Calculated properties

GaAs, hydrogen interstitial defect adjacent to a hydrogen interstitial defect; DFT-HSE06 (remark: shallow levels aren't counted); lowest-energy charge state throughout the bandgap: 0 e